Simulation summary

Task: estimate the r2SCAN+rVV10 result for a BeO (10-10)/NaF (100) junction, fit 2.
Answer: work of separation W_sep 0.711 J m⁻², d_min (film–substrate) 1.64 angstrom and interface dipole Δ 2.45 eV

Q: What does r2SCAN+rVV10 give for Pm-3m CoGa(110) on F-43m GaAs(110) (remark: this method failed a lab check: work of separation)?
A: The work of separation W_sep is 1.50 J m⁻².

Q: What does r2SCAN+rVV10 give for a HfS₂ (0001)/SrS (100) junction?
A: The work of separation W_sep is 0.359 J m⁻², the d_min (film–substrate) is 3.39 angstrom and the interface dipole Δ is 0.572 eV.

Task: estimate the r2SCAN+rVV10 result for a HfTe₃ (001)/Zn₂SnO₄ (001) [spinel (100)] junction (remark: this method failed a lab check: work of separation).
Answer: work of separation W_sep 0.433 J m⁻²